Computed values

Calculations on the (101) surface plane of tricalcium aluminate (Ca$_3$Al$_2$O$_6$) (I4/mmm) (thickness t = 3.6 Å) with DFT (PBEsol) yield an ionization potential of 5.53 eV.
Calculations on the (010) surface plane of CaBi$_2$O$_4$ (calcium bismuth oxide) (Fdd2) (thickness t = 8.9 Å) with hybrid DFT (HSE06) yield an ionization potential of 5.49 eV.
With hybrid DFT (HSE06), we obtain for the (010) surface plane of SrYAuSe$_3$ (strontium yttrium gold selenide) (P2$_1$/m) (thickness t = 10.2 Å) an ionization potential of 5.81 eV.
Calculations on the (010) surface plane of In$_2$AlNP$_2$ (Imm2) (thickness t = 9.8 Å) with hybrid DFT (HSE06) yield an ionization potential of 4.92 eV.
Calculations on a (111) slab of Cs2I6Th (with a thickness of about 14 Å, orientation given in the ordered crystal's own axes) with DFT (PBEsol) yield an ionization potential of 5.86 eV.
With DFT (PBEsol), we obtain for the (010) surface plane of strontium zirconium selenide (SrZrSe$_3$) (Pnma) (thickness t = 7.9 Å) an ionization potential of 5.28 eV.
With hybrid DFT (HSE06), we obtain for a sheet of manganese disulfide (MnS$_2$) an ionization potential of 6.08 eV.
Calculations on the (010) surface plane of ordered Cd$_{0.8}$Hg$_{0.2}$Se$_{0.4}$Te$_{0.6}$ (R3m) (thickness t = 4.5 Å) with PBEsol+D3(BJ) yield an ionization potential of 5.53 eV.
With vdW-DF3-opt1, we obtain for orthorhombic KMnO4(001) surface (Pnma) (11.1 Å thick) an ionization potential of 7.71 eV.
With DFT (PBEsol), we obtain for a Sb-for-P substitution (site 2 of 5) in a sheet of AsP$_5$ (1/25 substitution) (remark: doubtful) an ionization potential of 4.79 eV.
Calculations on the (100) surface plane of ordered PbSe$_{0.75}$Te$_{0.25}$ (Imm2) (thickness t = 6.2 Å) with DFT (r2SCAN) yield an ionization potential of 4.50 eV.
Calculations on the (100) surface plane of Pb$_3$SnSe$_4$ (lead tin selenide) (I4/mmm) (thickness t = 15.2 Å) with BEEF-vdW yield an ionization potential of 4.36 eV.